Computed values

With r2SCAN+rVV10, we obtain for IrPS (space group No. 198) a formation enthalpy of -0.89 eV per atom.
With r²SCAN, we obtain for MgW6O12 (space group No. 146) a formation enthalpy of -2.15 eV per atom.